DFT results

intermetallic V4Cr3Ru2 [P-3m1, no. 164] by r2SCAN -> states at the Fermi level per eV per atom of its element (V 3d) 0.36, states at the Fermi level per eV per atom of its element (Cr 3d) 0.20, states at the Fermi level per eV per atom of its element (Ru 4d) 0.18
intermetallic Sr2Cu3GaAl4 [P-4m2, no. 115] by r2SCAN -> absorption of a small sphere in water (400 to 700 nm) 23 μm²/μm³, absorption of a small sphere in water (700 to 1350 nm) 5.5 μm²/μm³
cobalt chromium sulfide (CoCrS3) [P21/m, no. 11] by r2SCAN -> energy above hull 66 meV/atom, cohesive energy 4.14 eV/atom, density 4.22 g/cm³
Rb3KTl2I6 [C2/m] by r2SCAN shifted to the HSE06 gap + SOC -> onset of direct absorption at 1 per μm 3.83 eV, calculated onset above band gap 0.02 eV, onset of direct absorption at 10 per μm 4.03 eV, direct absorption at 589 nm 0.00 per μm, efficiency of an ideal solar cell 0.5 μm thick by direct absorption 0.2 %